Calculated properties

With r2SCAN on HSE06 geometries, we obtain for Co on Zr's site in monoclinic ZrO2 (P21/c) (charge +1, spin 2, about C1 symmetry) (remark: a lower, rearranged state exists; the ground state is unsure) a spin population summed over all Co atoms of 2.38 electrons, a spin population summed over all O atoms of 1.63 electrons and a spin population summed over all Zr atoms of -0.01 electrons. Calculations on H on As's site in Al2SbAs (P-4m2) (an ordered alloy) with DD-RSH-CAM (remark: spin-orbit coupling matters here, and is left out; a charge may not be stable) yield a trap level E$_{t}$ − E$_{v}$ (0/2-) of 1.31 eV and a trap depth E$_{c}$ − E$_{t}$ (0/2-) of 0.11 eV.